First-principles data

Calculations on In3AlSbAs3 (R3m) with DFT (PBEsol) yield a bulk modulus of 53 GPa.

With PET-MAD-S 1.6 (machine-learned potential), we obtain for NbZr2SiN2 (Cm) a bulk modulus of 118 GPa.

With MACE-MPA-0 (machine-learned potential), we obtain for TlLiGe (P6_3mc) a bulk modulus of 31 GPa.

Calculations on Ga2In3P5 (Imm2) with GFN1-xTB (tight binding) yield a bulk modulus of 71 GPa.

Calculations on AlGa2P2As (Imm2) with DFT (PBEsol) yield a bulk modulus of 80 GPa.

With DFT-LDA, we obtain for SnCdPt2 (P-6m2) a bulk modulus of 145 GPa.

With DFT (PBE), we obtain for diamond-cubic Ge (Fd-3m) a bulk modulus of 60 GPa. In experiments on it, the bulk modulus is 75 GPa (diamond, single crystal, adiabatic).

With DFT (PBEsol), we obtain for ZnHgTe2 (P-4m2) a bulk modulus of 45 GPa.

Calculations on Ga4AsN3 (P-43m) with DFT (PBEsol) yield a bulk modulus of 137 GPa.

Calculations on InScN2 (Pmmn) with PET-MAD-S 1.6 (machine-learned potential) yield a bulk modulus of 192 GPa.

Calculations on Ca4TeSe3 (Pm-3m) with DFT (PBEsol) yield a bulk modulus of 48 GPa.

Calculations on InAlSbBi (R3m) with SevenNet-0 (machine-learned potential) yield a bulk modulus of 36 GPa.

Calculations on Ge2Sn3Si3 (R3m) with DFT (PBEsol) yield a bulk modulus of 62 GPa.

Calculations on Zn2CdMgSeS3 (Cm) with PET-OMat-S (machine-learned potential) yield a bulk modulus of 57 GPa.

With PET-MAD-S 1.6 (machine-learned potential), we obtain for Hg2Cd3STe4 (Cm) a bulk modulus of 40 GPa.

Calculations on Pb4NiRh (I422) with DFT (PBE) yield a bulk modulus of 73 GPa.

Calculations on PdCoGe2 (P2_1) with SevenNet-l3i5 (machine-learned potential) yield a bulk modulus of 112 GPa.

Calculations on WNbTe4 (P-6m2) with rev-vdW-DF2 yield a bulk modulus of 40 GPa.

Calculations on Al2Ga4InYN8 (Pm) with PET-MAD-S 1.6+D3(BJ) (machine-learned potential) yield a bulk modulus of 174 GPa.

With SevenNet-l3i5 (machine-learned potential), we obtain for In4Ga2PAs5 (Cm) a bulk modulus of 53 GPa.

Calculations on CuPt-ordered AlInP2 (R3m) with PET-OMAD-S (machine-learned potential) yield a bulk modulus of 73 GPa.

With MACE-MPA-0 (machine-learned potential), we obtain for Ge3Sn2SiN8 (Pm) a bulk modulus of 133 GPa.

With PET-OMat-S (machine-learned potential), we obtain for Cd4TeS3 (Pm-3m) a bulk modulus of 61 GPa.

With MACE-MPA-0+D3(BJ) (machine-learned potential), we obtain for TiZrSrBaO6 (I-4) a bulk modulus of 160 GPa.